## monoclinic niobium diarsenide [C2/m, no. 12], Cr_Nb center, 6.25% Cr
TM results
cell spin magnetic moment: 1.001 μ_B
maximum site-projected spin moment: 1.701 μ_B

## orthorhombic YRhAuAg [Pmmm, no. 47], Cd_Ag center, 1 in 8
r2SCAN+SOC results
energy of substitution: 0.24 eV

## orthorhombic LaBi₂Sb₂ [Cmcm, no. 63]
DFT-r2SCAN results
near-Fermi-level density of states (DOS, window half-width ≈ 0.2 eV): 0.451 states/eV per atom

## orthorhombic Sn₂Si₂CGe₃ [Cmm2, no. 35], neutral Va_C center (next to 4 Sn), 32-atom cell
DFT-PBEsol results
near-Fermi-level density of states (DOS, window half-width ≈ 0.4 eV): 0.193 states/eV per atom

## rutile-type ruthenium oxide
DFT (LDA) results
near-Fermi-level density of states (DOS, window half-width ≈ 0.4 eV): 0.723 states/eV per atom

## HfZrIr2Ni2 [Pm]
DFT-HSE06 results
V/N: 15.7 Å³ per atom

## HfIrRhSn [I-4m2], neutral Ir vacancy, 32-atom cell, from the pure elements
DFT (LDA) results
remark: doubtful: it includes the strain energy of another functional's geometry
formation energy: 1.57 eV

## LaCrS3 [Pnma], Sb substituting for S (next to 2 Cr), 1 in 24
WC results
remark: doubtful: the moment doesn't fit the electron count, so bands are partly filled on this k-mesh
calculated energy gap between occupied and unoccupied states: 0.000 eV

## In5GaP5Sb [Pmm2], Se substituting for P (site 3 of 5), 1 in 20
DFT (LDA) results
calculated energy gap between occupied and unoccupied states: 0.000 eV

## tetragonal Y₃PdZn₂ [P4/mmm, no. 123], (110) slab, 7.5 Å film
r2SCAN+SOC results
calculated energy band gap: 0.00 eV

## triclinic Co₅Ni₇B₄ [P1, no. 1]
DFT-r2SCAN results
crystal density: 8.496 g cm⁻³
length of lattice vector a: 4.161 Å
lattice parameter b: 6.270 Å
c lattice constant: 6.296 Å

## Zr4CoPt [P4/mcc], (110) surface, 9.1 Å film
DFT-r2SCAN results
near-Fermi-level density of states (DOS, window half-width ≈ 0.2 eV): 1.023 states/eV per atom

## monoclinic Ta₂W₂C₃Si [C2/m, no. 12], (010) slab, 7.7 Å film
DFT-HSE06 results
work function Φ: 4.36 eV

## CdZn5S2Se4 [P1], Ag substituting for Zn (site 5 of 5), 1 in 10
DD-RSH-CAM results
remark: doubtful
cell spin magnetic moment: 0.500 μ_B
maximum site-projected spin moment: 0.058 μ_B

## tetragonal NiSiP₂ [P4̄m2, no. 115], neutral Va_Si center, 32-atom cell
DFT-PBEsol results
near-Fermi-level density of states (DOS, window half-width ≈ 0.4 eV): 0.424 states/eV per atom

## orthorhombic Sc₆MnGa₅ [Immm, no. 71]
SevenNet-l3i5 (machine-learned potential) results
compression modulus: 70 GPa